Calculated properties

compound  space group  system  functional  remark  result
CsHgBrCl$_{2}$  P2$_{1}$/m  -  PBEsol+D3(BJ)  doubtful: it includes the strain energy of another functional's geometry  heat of formation -1.3 eV per atom
LiAgS  Pmn2$_{1}$  -  PBEsol  -  V/N 17 Å³ per atom
CaMnF$_{6}$  R$\bar{3}$  [0001] axis strained uniaxially by -3%  HISS  -  largest local spin magnetic moment μ$_{spin}$ 2.651 μ_B; strain energy per atom 1.342 meV atom⁻¹; uniaxial stress σ (positive in tension) -0.859 GPa
TiTaWAl  F-43m  -  HSE06  -  heat of formation -0.2 eV per atom
YInSTe  R3m  -  PET-MAD-S 1.6 (machine-learned potential)  -  bulk modulus B 36 GPa
Ca$_{4}$SnAs  P4/mmm  -  PET-OMat-S (machine-learned potential)  without LO-TO splitting  ω$_{max}$(Γ) 200 1/cm
Mg$_{2}$HfZr$_{3}$In$_{6}$  I4mm  P = 4.5 GPa  r²SCAN  -  V/N 21 Å³ per atom
LaRh$_{2}$Li$_{4}$  I4/mmm  -  r²SCAN+SOC  -  V/N 16 Å³ per atom